First-principles data

WC run on Y2SnTe4 (space group P-1), C2/m order finished: calculated band gap = 0.4 eV
HSE06+D3(BJ) run on Sb2Si3S9 (space group #176) finished: calculated minimum vertical band gap = 2.879 eV
N12 run on Hf2Ni3Si4 (space group #164) finished: spectral reflectance at 589 nm = 54.41 %, n(589 nm) = 4.016, k at 589 nm = 3.174, n(193 nm) = 1.416, k at 193 nm = 2.634
PBEsol+SOC run on Co4CdIn3 (space group #123), fixed Co4ZnIn3 cell finished: calculated band gap = 0.0 eV
r²SCAN run on NaCuSe (space group #67), -1% equibiaxial strain in (001) (remark: doubtful: it relaxed to a cell whose proportions differ from the given one's by over 8%) finished: threshold energy for strong absorption (10 per micrometer) = 3.221 eV, spectral reflectance at 589 nm = 16.97 %, n(589 nm) = 2.401, k at 589 nm = 0.001, n(193 nm) = 1.607, k at 193 nm = 1.526
EAM (force field) run on NiAl3 (nickel trialuminide) (space group #47) finished: volume = 14 Å³ per atom
PET-OMat-S (machine-learned potential) run on CaNbB4 (space group P6/mmm) finished: ΔE_f = -0.5 eV atom⁻¹
r²SCAN run on Ac2Sc4O8IBr (space group #139) finished: mass per unit volume = 5.726 g/cc, average nearest-neighbor distance = 2.323 angstrom, a = 5.499 angstrom, cell length c = 18.58 angstrom, ⟨d⟩ from the Sc site to its 4 NNs = 2.080 angstrom
r²SCAN run on BaMgNi5P2 (space group #123), uniaxial [110] strain of +0.5% finished: a = 3.961 angstrom, cell length c = 8.885 angstrom, mass per unit volume = 6.160 g/cc, average nearest-neighbor distance = 2.379 angstrom, shortest center-to-vertex distance in the Ba coordination polyhedron = 3.413 angstrom, longest Ba bond length in the first coordination shell = 3.460 angstrom
HSE run on MnFe3B4 (space group #15) (remark: doubtful: it includes the strain energy of another functional's geometry) finished: ΔE_f = -0.1 eV atom⁻¹
LDA run on K2Cd2STeSe (space group #8) (remark: doubtful: it includes the strain energy of another functional's geometry) finished: ΔE_f = -0.8 eV atom⁻¹
r²SCAN run on Ta2Nb2Ru5Co (space group P-1) finished: DOS within ~0.4 eV of E_F = 0.575 states/eV per atom, E_rel (reference: Cm ordering, 80% unlike pairs) = -0.095 meV/atom